Computed values

r2SCAN predicts that monoclinic Ba$_2$B$_6$O$_9$(OH)$_4$ (No. 4) has a formation energy of -2.42 eV per atom. MS2 gives RbCoF3 (Pm-3m) (remark: the highest polar mode's) a TO phonon at Γ of 383 cm⁻¹.